Calculated properties

DFT-PBE predicts that Ruddlesden–Popper LiLaTiO4(100) (7.5 Å thick film) has an electron affinity of 2.2 eV.